formula & space group & theory & result \\
\hline
NaMo$_{2}$O$_{2}$(PO$_{4}$)(P$_{2}$O$_{7}$) & P2$_{1}$/c, #14 & r²SCAN+U shifted to the HSE06 gap & refractive index at 589 nm in a direction 7° from the a axis 1.80; n (λ = 589 nm, E nearly ⊥ ab) 1.87; n$_{b}$(589 nm) 1.89 \\
alpha-BaCaAlF$_{7}$ & - & r²SCAN shifted to the HSE06 gap & refractive index at 589 nm in a direction 28° from the a axis 1.47; n$_{b}$(589 nm) 1.47; n(589 nm) at 14° from c 1.48 \\
Cs$_{2}$PbIBrCl$_{2}$ & I4mm, #107 & r²SCAN+rVV10 shifted to the HSE06 gap & refractive index perpendicular to the c axis at 589 nm 1.93; RI at 589 nm (along c) 2.00 \\
BiFe$_{2}$Cl$_{8}$ & C2/m, #12 & r²SCAN+U+rVV10 shifted to the HSE06 gap & n(589 nm) at 18° from c 1.82; n$_{b}$(589 nm) 1.99; refractive index at 589 nm in a direction 25° from the a axis 2.02 \\
C12H36Br2P4Tc & I-42m & r²SCAN+rVV10 shifted to the HSE06 gap & refractive index perpendicular to the c axis at 589 nm 1.80; RI at 589 nm (along c) 1.81 \\
Rb$_{5}$AuBr$_{4}$ & I4/mmm, #139 & r²SCAN+rVV10 shifted to the HSE06 gap & refractive index perpendicular to the c axis at 589 nm 1.79; RI at 589 nm (along c) 1.77 \\
CsGaBP$_{2}$O$_{8}$(OH) & P2$_{1}$/c, #14 & r²SCAN shifted to the HSE06 gap & n$_{b}$(589 nm) 1.60; refractive index at 589 nm in a direction 49° from the a axis 1.60; n(589 nm) at 35° from c 1.61 \\
SrBiMnSbO$_{6}$ & Pc, #7 & r²SCAN+U shifted to the HSE06 gap & n(589 nm) at 17° from c 2.16; n$_{b}$(589 nm) 2.18; refractive index at 589 nm in a direction 17° from the a axis 2.21 \\